{"compound": "O interstitial in amorphous Ga-Zn-O (Ga:Zn = 1:2)", "system": "mean of the values at the individual sites", "method": "HSE06 (relaxed in HSE06) + transition-state theory with r2SCAN prefactors", "remark": "a learned potential made the glass; not checked against measurements; it may sooner change its charge at some sites; a lower hop is often missed", "log10 of the excess oxide-ion jump frequency per second via the lowest-barrier path, q = -2, at 100 °C": 1.8, "log10 of the excess oxide-ion jump frequency per second via the lowest-barrier path, q = -2, at 250 °C": 5.0, "log10 of the excess oxide-ion jump frequency per second via the lowest-barrier path, q = -2, at 400 °C": 6.8}
{"compound": "amorphous In-Ga-O with In:Ga = 1:2", "system": "O atom (neighbours Ga at 1.84 Å (which has 4 O), Ga at 1.90 Å (5 O), Ga at 1.98 Å (5 O); 2.42 Å from the defect) at an O vacancy with two H 3.5 and 4.1 Å away (charge 0; as two H on metals; the missing O was bonded to 1 In and 2 Ga; the metals nearest to the vacant site are Ga at 2.0 Å, In at 2.0 Å, Ga at 2.3 Å, In at 3.0 Å and In at 3.5 Å)", "method": "r2SCAN ΔSCF", "remark": "not checked against measurements; a learned potential made the glass", "oxygen 1s core-level binding energy minus its mean value in the film without defects [eV]": -0.32}
{"compound": "tungsten on the gallium site with added hydrogen near the interface of a-Al₂O₃ on a-InGa₃Zn₂O₈", "system": "in the amorphous InGa₃Zn₂O₈, 6.4 Å away from interface 1", "method": "TASK", "remark": "one site in one model; the glass itself may hold the carrier; includes a wider rearrangement of the stack; an unsure charge correction; not checked against measurements", "+4/+3 CTL referenced to the VBM of amorphous InGa₃Zn₂O₈ [eV]": 1.84}
{"compound": "InP", "system": "N–vacancy defect pair (N_P–V_P), charge 0, spin 1/2, about C1 symmetry, nucleus: In with 1 N at 2.23 Å and 3 P at 2.58 to 2.59 Å, 3.72 Å from the atom with the most spin", "method": "DD-PBE0 on HSE06 geometries", "remark": "this charge is never the stable one", "∫(ρ↑ − ρ↓) dV over the atom's Voronoi cell [electrons]": 0.019}
{"compound": "α-cristobalite SiO2(101) with 4.9 single silanols per nm²", "system": "band of the symmetric N-C stretch of CH3 bonded to N (3 modes per cell) at the reacting site after the step O-H* + HfCp(NMe2)3 → O-Hf(NMe2)3* + CpH, 1.6 nm² cell", "method": "rev-vdW-DF2", "remark": "the product may have lower forms", "bond length averaged over the stretching bonds [Å]": 1.462}
{"compound": "layer of (001)-oriented m-HfO₂ with an amorphous SiO₂ underlayer", "system": "Hf atom (bonded to 5 O at 1.96 to 2.17 Å; 1.9 Å from the defect's centre; 1.7 Å into the monoclinic HfO2 from the interface) at an O vacancy (charge +1; spin moment 1 μB; 0.8 Å into the monoclinic HfO2 from the interface) in a stack", "method": "PBEsol ΔSCF on HSE06 geometries", "remark": "atoms' shifts narrowly missed their lab check; one small model of the interface; the mean of any spin-split line; the frozen core made Hf's shifts 21% too large in test molecules", "Hf 4f core-level shift relative to the mean binding energy inside the defect-free monoclinic HfO₂ [eV]": 0.31}
{"compound": "Mo", "space_group": "Im3̄m, No. 229", "system": "ordered substitutional alloy with In occupying 1/16 of the Mo sites, uncharged Mo₁₅In ordered cell, symmetry Pm-3m, pulled along [100] under uniaxial stress", "method": "r2SCAN", "[010] lateral strain at a longitudinal tensile strain of 12.5% [%]": -3.7, "[010] lateral strain at a longitudinal tensile strain of 15% [%]": -4.6}
{"compound": "reactant complex of the gas-phase protolysis Cu(dmap)2 + H2O2 → Cu(dmap)(OOH) + Hdmap", "system": "doublet; Hdmap: 1-dimethylamino-2-propanol, dmap: 1-dimethylamino-2-propoxide", "method": "ωB97X-D3(BJ)", "H–O separation for the bond created by the reaction [Å]": 1.59, "Mayer bond order of the H–O bond formed in the reaction": 0.17}
{"compound": "Zr-site-substituted SrZrO₃ in the perovskite structure (4 Hf per 8 f.u.)", "system": "single SQS cell clamped at its stress-free shape and volume, P1̄ space group, pseudocubic setting with a ≤ b ≤ c, one domain, T = 0 K", "method": "LDA", "remark": "the same calculation in r2SCAN+rVV10 missed its lab check", "minimum eigenvalue of the total (electronic + ionic) dielectric tensor": 28.1, "intermediate principal static dielectric constant": 30.6, "maximum principal static relative permittivity": 32.0}
{"compound": "single adatom of Co on Cu(111) with one quarter of its top-layer sites taken by Mg", "method": "PBEsol", "remark": "the same calculation in r2SCAN+rVV10 missed its lab check on metal adatoms; the added element's arrangement is assumed", "Eb of the adatom relative to the free atom (negative = bound) [eV]": -3.756}
{"compound": "interstitial H in the near-interface region of the HfO₂/GaAs(110) system", "system": "0.0 Å into the GaAs from interface 2, the lower (110) face of GaAs against HfO2, bonded to 1 H at charge +1, bonded to 1 Hf at charge -1, Fermi level at the VBM of GaAs, against H2 molecules", "method": "HSE06", "remark": "one site in one model; not checked against measurements", "formation energy of the defect with charge q = -1 [eV]": 1.66}
{"compound": "Al(C₂H₅)I* → AlI* + C₂H₅* step on Al-terminated D0₂₃ ZrAl₃(110)", "method": "harmonic transition-state theory on optB88-vdW//rev-vdW-DF2", "remark": "the same calculation in rev-vdW-DF2 missed its lab check on barriers", "log10 of the rate constant of the forward reaction in s⁻¹ at 200 °C": 7.5, "log10 of the rate constant of the forward reaction in s⁻¹ at 300 °C": 8.3, "log10 of the rate constant of the forward reaction in s⁻¹ at 400 °C": 8.9, "log10 of the reverse rate constant in s⁻¹ at 300 °C, per site at unit coverages": 11.6}